Sr₂AlNbO₆ (strontium aluminum niobate) in P4/mmm, under biaxial strain of -1% in the (100) plane | r²SCAN | volume: 12 Å³ per atom